α-quartz SiO2, C_O–C_Si, charge 0, C1 symmetry, local vibrational mode: the 3rd highest of 3, in a phonon gap | r²SCAN | share of the mode's kinetic energy (on an O 1.33 Å from the defect's C): 0.26 | share of the mode's kinetic energy (on the defect's C nearest to C): 0.20 | share of the mode's kinetic energy (on an O 1.40 Å from the defect's C): 0.12 | share of the mode's kinetic energy (on a nearby Si, the higher in share of 2 such): 0.11 | share of the mode's kinetic energy (on the defect's C nearest to O): 0.10 | share of the mode's kinetic energy (on a nearby Si, the lower in share of 2 such): 0.06
4H-SiC (P63mc), Cl_C–Si_C, 4H polytype, charge +3, C1 symmetry, local vibrational mode: the highest of 2, in a phonon gap | r²SCAN | share of the mode's kinetic energy (on the defect's Si): 0.36 | share of the mode's kinetic energy (on a nearby C, the higher in share of 2 such): 0.13 | share of the mode's kinetic energy (on a Si 2.12 Å from the defect's Si): 0.11 | share of the mode's kinetic energy (on a Si 2.14 Å from the defect's Si): 0.09 | share of the mode's kinetic energy (on a nearby C, the lower in share of 2 such): 0.07 | share of the mode's kinetic energy (on a Si 2.17 Å from the defect's Si): 0.03
diamond cubic Si (Fd-3m), Pt on Si's site next to interstitial H, charge -1, C1 but nearly Cs symmetry, local vibrational mode: the 2nd highest of 3, a bend or wag of H across its bond to Pt | r²SCAN (remark: the ground state's spin is unsure) | share of the mode's kinetic energy (on the defect's H): 0.96 | angle of the motion from a ⟨110⟩ direction (for the defect's H): 23 degrees
monoclinic HfO2 (P21/c), Si on Hf's site next to interstitial Li, charge -1, C1 symmetry, local vibrational mode: the only one, mainly a stretch of O-Si | r²SCAN (remark: may lie within the host's longitudinal optical band) | share of the mode's kinetic energy (on an O 1.70 Å from the defect's Si): 0.59 | share of the mode's kinetic energy (on the defect's Si): 0.16 | share of the mode's kinetic energy (on an O 1.71 Å from the defect's Si): 0.07 | share of the mode's kinetic energy (on an O 1.77 Å from the defect's Si): 0.03 | share of the mode's kinetic energy (on the defect's Li): 0.02